DFT results

We ran transition-state theory on rev-vdW-DF2//r²SCAN+rVV10 on the reaction [C2H4S2]H* + MoO2Cl2 → [C2H4S2]MoO2Cl* + HCl at a full inhibitor layer of 1,2-ethanedithiol (bound by ethanedithiol + NH2* → C2H5S2* + NH3; 3.4 per nm²) on amorphous Si₃N₄ film surface with NH₂ and NH site densities of 4.3 and 4.3 nm⁻², respectively (cell footprint 1.16 nm², gas pressure set to 10 Pa) (remark: not checked against measurements; its edge-sharing tetrahedra may be unusually reactive; one patch of a glass that a learned potential made; the reference layer relaxed to a lower form; the slab has a lower form; with estimated vibrations) and found that its log10 of the net rate per site in s⁻¹ at 250 °C, ignoring competing reactions is -3.9, its log10 of the net rate per site in s⁻¹ at 400 °C, ignoring competing reactions is -3.2 and its log10 of the net rate per site in s⁻¹ at 550 °C, ignoring competing reactions is -2.7.

When interstitial O in amorphous In-Zn oxide (In:Zn = 1:1) (at a site where it rests at charge 0 as a peroxide ion, with O bonded to Zn at 2.08 Å, In at 2.18 Å, and O bonded to Zn at 1.96 Å, In at 2.19 Å, Zn at 2.36 Å, Fermi level at the conduction band minimum, against ½O2) is calculated with HISS (remark: a learned potential made the glass; not checked against measurements, and a related check on crystals missed; one site in one model), the energy of formation for charge state 0 is 0.88 eV and the energy of formation for charge state -2 is -1.12 eV.

When the vapor-phase conversion of TaBr₅ and BH₃ into TaHBr₄ and BH₂Br by exchange of ligands is calculated with collision-limit rate theory on CCSD(T)//ωB97X-D3(BJ) (remark: not checked against measurements; no saddle was found, and the real rate may be far lower), the log10 of an upper bound on the high-pressure-limit rate coefficient in cm³ molecule⁻¹ s⁻¹ at 100 °C is -11.6, the log10 of an upper bound on the high-pressure-limit rate coefficient in cm³ molecule⁻¹ s⁻¹ at 200 °C is -10.8, the log10 of an upper bound on the high-pressure-limit rate coefficient in cm³ molecule⁻¹ s⁻¹ at 300 °C is -10.3 and the log10 of an upper bound on the high-pressure-limit rate coefficient in cm³ molecule⁻¹ s⁻¹ at 400 °C is -9.9.

When the oxidation of the Si-Ge bond in the SiGe cluster model Si(GeH₃)₂(OH)-GeH₃ by aqueous peracetic acid (3 extra explicit H2O, [etchant] = 1 M, multistep oxidation pathway) is calculated with LC-ωPBE-D3(BJ)/SMD//B3LYP-D4 (remark: this method missed its lab check; the change with temperature is unreliable; ωB97M-V's barriers for Ge and SiGe are far above those from measured etch rates), the base-10 logarithm of the per-bond Eyring rate in s⁻¹ at 80 °C and an etchant concentration of 1 mol L⁻¹ is -4.7.